Calculated properties

r²SCAN predicts that a H interstitial defect in diamond-cubic Ge has a Bader charge on H for defect charge state q = +1 of -0.41 e and a Bader charge on H for defect charge state q = -1 of -0.42 e.